{"formula": "NaLiLa2S4", "sg": "Imma, no. 74", "xc": "r2SCAN", "hole mass (along a) [m_e]": 1.9, "hole mass (along c) [m_e]": 2.4, "hole mass (along b) [m_e]": 2.9}
{"formula": "K2BiWO4(PO4)", "sg": "Ibca", "xc": "r2SCAN", "hole mass (along a) [m_e]": 0.82, "hole mass (along b) [m_e]": 19}
{"formula": "C15H17Cl2NO2", "sg": "P-1", "xc": "r2SCAN+rVV10", "hole mass (along b) [m_e]": 2.7}
{"formula": "BaWN3", "sg": "P2, no. 3", "xc": "r2SCAN", "hole mass (at 2° from the normal to the ab plane) [m_e]": 1.0, "hole mass (at 2° from a) [m_e]": 3.5, "hole mass (along b) [m_e]": 6.9}
{"formula": "C4H4CaO6", "sg": "C2/c", "xc": "r2SCAN+rVV10", "hole mass (at 3° from c) [m_e]": 2.5, "hole mass (along b) [m_e]": 7.7, "hole mass (at 3° from the normal to the bc plane) [m_e]": 17}
{"formula": "MgIn2Te2Se2", "sg": "C2, no. 5", "xc": "r2SCAN+rVV10", "hole mass (along a) [m_e]": 0.18, "hole mass (along b) [m_e]": 1.3, "hole mass (normal to the ab plane) [m_e]": 12}
{"formula": "C2H6CsF2Ga", "sg": "C2/c, no. 15", "xc": "r2SCAN+rVV10", "hole mass (at 24° from the normal to the ab plane) [m_e]": 3.9, "hole mass (at 5° from [10−1]) [m_e]": 22, "hole mass (along b) [m_e]": 39}
{"formula": "EuCm(PO4)2", "sg": "I-4m2, no. 119", "xc": "r2SCAN", "hole mass (in the ab plane) [m_e]": 34, "hole mass (along c) [m_e]": 7.3}
{"formula": "GeAsP", "sg": "P1, no. 1", "xc": "r2SCAN+rVV10", "hole mass (at 17° from the normal to the ab plane) [m_e]": 0.17, "hole mass (at 25° from [110]) [m_e]": 1.2, "hole mass (at 21° from [1−10]) [m_e]": 3.4}
{"formula": "CaMoF5", "sg": "P2_1/c, no. 14", "xc": "r2SCAN+U", "hole mass (along b) [m_e]": 31}
{"formula": "C2H2O4 (oxalic acid)", "sg": "Pbca, no. 61", "xc": "r2SCAN+rVV10", "hole mass (along a) [m_e]": 2.9, "hole mass (along b) [m_e]": 4.5, "hole mass (along c) [m_e]": 6.4}
{"formula": "TeOF2", "sg": "P21", "xc": "r2SCAN+rVV10", "hole mass (along b) [m_e]": 1.7, "hole mass (at 2° from [10−1]) [m_e]": 2.7, "hole mass (along [101]) [m_e]": 6.8}
{"formula": "KGa2PaBr8", "sg": "P2/m, no. 10", "xc": "r2SCAN+rVV10", "hole mass (at 9° from the normal to the bc plane) [m_e]": 1.9, "hole mass (at 9° from c) [m_e]": 2.4, "hole mass (along b) [m_e]": 3.5}
{"formula": "LaAu3(CN)6·3H2O", "sg": "P63/mcm", "xc": "r2SCAN+rVV10", "hole mass (in the ab plane) [m_e]": 0.74, "hole mass (along c) [m_e]": 39}
{"formula": "YF3 (yttrium fluoride)", "sg": "Cmcm, no. 63", "xc": "r2SCAN", "hole mass (along b) [m_e]": 2.7, "hole mass (along a) [m_e]": 7.1, "hole mass (along c) [m_e]": 7.4}
{"formula": "Rb4AuBr3", "sg": "Cmmm, no. 65", "xc": "r2SCAN+rVV10", "hole mass (along c) [m_e]": 1.5, "hole mass (along b) [m_e]": 23}